VGaLiO$_4$ [Imma, no. 74]
functional: r²SCAN
formation enthalpy: -2.3 eV atom⁻¹

Li3RhH(C6H3O3N)(C6H4O3N)3·4H2O [P1]
functional: r2SCAN+D4
formation enthalpy: -0.5 eV atom⁻¹

Pb$_8$Ca$_3$Sr$_3$S$_{14}$ [Pm, no. 6]
functional: r2SCAN+rVV10
formation enthalpy: -1.4 eV atom⁻¹

WTi$_2$N$_4$ [Cmmm, no. 65]
functional: r²SCAN
formation enthalpy: -1.2 eV atom⁻¹

Be$_3$LaH$_9$ [P1, no. 1]
functional: r²SCAN
formation enthalpy: -0.2 eV atom⁻¹

Li$_3$GeTeSe$_2$ [P2$_1$/c, no. 14]
functional: r2SCAN+rVV10
formation enthalpy: -0.9 eV atom⁻¹

manganese molybdate [Cmcm, no. 63]
functional: r²SCAN
formation enthalpy: -2.1 eV atom⁻¹
experimental value: MnMoO4 (C2/m): formation enthalpy = -284.8 kcal/mol (298 K, solution calorimetry)

Ba4Pt2Se [R-3m]
functional: r2SCAN+rVV10
formation enthalpy: -1.1 eV atom⁻¹